Calculated properties

According to DD-PBE0 + transition-state theory with r²SCAN prefactors, the fluorine-on-oxygen substitutional defect in InGaZnO4 (amorphous, 270 K/ps cooling) (mean across sites) (remark: a learned potential made the glass; not checked against measurements; a lower hop is often missed; one hop doesn't show how mobile it is; leaves out hops that are too fast for the theory, which lowers the mean) has a log10 of the lowest-barrier F jump rate, s⁻¹, charge state +1, T = 100 °C of -5.8, a log10 of the lowest-barrier F jump rate, s⁻¹, charge state +1, T = 250 °C of -0.4 and a log10 of the lowest-barrier F jump rate, s⁻¹, charge state +1, T = 400 °C of 2.7.
At the HSE06 (relaxed in HSE06) + transition-state theory with r²SCAN prefactors level, a-In-Zn-O (In:Zn = 1:1) containing an O_i defect (mean across sites) (remark: a learned potential made the glass; not checked against measurements; it may sooner change its charge at most sites; a lower hop is often missed) shows a log10 ν for the lowest-barrier move of the extra oxide ion, ν in s⁻¹, q = -2, at 100 °C of 2.7, a log10 ν for the lowest-barrier move of the extra oxide ion, ν in s⁻¹, q = -2, at 250 °C of 5.6 and a log10 ν for the lowest-barrier move of the extra oxide ion, ν in s⁻¹, q = -2, at 400 °C of 7.2.
At the DD-PBE0 + transition-state theory with r²SCAN prefactors level, F on O's site in amorphous In-Ga-Zn oxide (In:Ga:Zn = 1:1:4) (mean over sites) (remark: a learned potential made the glass; not checked against measurements; a lower hop is often missed; one hop doesn't show how mobile it is) shows a log10 of the lowest-barrier F jump rate, s⁻¹, charge state +1, T = 100 °C of -6.7, a log10 of the lowest-barrier F jump rate, s⁻¹, charge state +1, T = 250 °C of -0.9 and a log10 of the lowest-barrier F jump rate, s⁻¹, charge state +1, T = 400 °C of 2.3.